First-principles data

Hg2Zn3S4Se (I-4m2) / HISS+SOC / conduction-band effective mass: 0.16 m0
tetragonal CoPtCuAl5 (P4mm) / r2SCAN+rVV10 (remark: doubtful: it includes the strain energy of another functional's geometry) / formation energy: -0.43 eV per atom